GW (G₀W₀@r2SCAN) gives ordered In1.5Al0.5Se2.5S0.5 (P1) a computed energy gap of 2.3 eV.

As measured, LuI3 (R-3) has a band gap of 4.2 eV. hybrid DFT (HSE06) gives LuI3 (P63/mmc) a computed energy gap of 3.0 eV.